Compound  Symmetry  Case  Functional  Remark  Electron affinity (EA) [eV]
AgAsO$_{4}$Zn(1 0 0) surface  I$\bar{4}$, #82  thickness t = 7.5 Å  HISS+SOC  -  4.61
RhSeI  P21/m  sheet, 1 layer  LDA  -  4.34
Sr3BeN2O  P4/mmm  (110) surface, 7.9 Å film  HISS  -  1.45
CsPSSe$_{2}$(1 1 0) surface  Immm, #71  thickness t = 11.4 Å  r2SCAN  -  3.27
lanthanum diselenide(0 0 1) surface  P2$_{1}$/c, #14  thickness t = 4.2 Å  LDA  -  4.00
Hg$_{3}$S$_{4}$Sn(1 0 0) surface  I$\bar{4}$2m, #121  thickness t = 12.0 Å  optB88-vdW  -  4.20
Al$_{2}$SeSi(1 1 0) surface  I$\bar{4}$2d, #122  thickness t = 8.0 Å  LDA  -  4.46
Cu2Ge3O8  C2/m  (100) surface, 4.8 Å film  r2SCAN  not the ground state  6.00
ScSe2  -  Zr substituting for Sc in a sheet, 1 in 12  SOGGA  -  4.95
ruthenium diselenide(0 0 1) surface  Pa$\bar{3}$, #205  thickness t = 9.0 Å  HSE06@PBE  -  4.10
BiO$_{4}$Sc(0 0 1) surface  P2/c, #13  thickness t = 8.0 Å  HSE06  -  5.80
Al$_{2}$CS(1 1 0) surface  I$\bar{4}$2d, #122  thickness t = 5.3 Å  HSE06  -  3.88
Bi$_{5}$SbSe$_{3}$Te$_{6}$  -  isolated sheet  r2SCAN  doubtful  4.67
Ba$_{2}$HIO(1 0 0) surface  C2/m, #12  thickness t = 12.2 Å  HSE06  -  1.25
As$_{3}$BGa$_{2}$(1 0 0) surface  I$\bar{4}$m2, #119  thickness t = 9.4 Å  r2SCAN  -  4.67
Cs$_{5}$CuSb$_{2}$(10$\bar{1}$0) surface  R$\bar{3}$m, #166  thickness t = 9.2 Å  HSE06  doubtful: the k-mesh, or the interpolation on it, may be too coarse  1.42
HoCuS2  Pnma  (100) surface, 6.7 Å film  PBEsol  not the ground state  5.22
CaMgP$_{4}$Si$_{2}$(1 0 0) surface  I$\bar{4}$, #82  thickness t = 6.3 Å  TASK  -  5.45
O$_{4}$PdSr$_{2}$(0 1 0) surface  Pbam, #55  thickness t = 14.6 Å  PBEsol  -  3.18
BaIrO$_{6}$Sb(11$\bar{2}$0) surface  P312, #149  thickness t = 8.0 Å  PBEsol  -  5.41
InAuAs2  C2/m  (010) surface, 3.7 Å film  r2SCAN  -  4.40
AgCuIn2Te4  I-42m  (100) surface, 15.8 Å film  r2SCAN  -  4.92
LiCN$_{4}$H$_{2}$O  -  Si on the C site (SiC) in a sheet, substituted fraction x = 1/4  r2SCAN  doubtful  1.93
GeAs2  Pbam  sheet, 2 layers  rVV10  -  4.37
In2Al3P4Sb  Cm  (010) surface, 8.2 Å film  PBEsol  -  4.23
Na5InO4  Pmmn  (001) surface, 10.9 Å film  PBEsol+D3(BJ)  -  2.89
HgSTe$_{3}$Zn$_{3}$(0 1 0) surface  Amm2, #38  thickness t = 12.7 Å  HSE06  -  4.70
AlGa$_{4}$P$_{4}$Sb(0 1 0) surface  Cm, #8  thickness t = 5.9 Å  HSE06  -  4.78
lanthanum scandium oxide(11$\bar{2}$0) surface  P$\bar{6}$m2, #187  thickness t = 17.8 Å  PBEsol  -  4.21
MoSTe  Pmmn, #59  isolated sheet, 2 layers thick  HSE06+D3  -  3.86
Ba3MoO6  C2/m  (010) surface, 9.1 Å film  PBEsol  doubtful: the cells may differ in a second way, such as a distortion that only some of them made, so their differences needn't come from the stated change  3.09
ordered Mg$_{0.5}$Cd$_{0.5}$I$_{2}$  P2/m, #10  isolated sheet, 1 monolayer  r2SCAN  -  3.87